C₄H₅N₃Te (P1̄, #2)
functional: rVV10
formation enthalpy: 0.0 eV per atom

LaHg₂Tl (Fm3̄m, #225)
functional: LDA
formation enthalpy: -0.5 eV per atom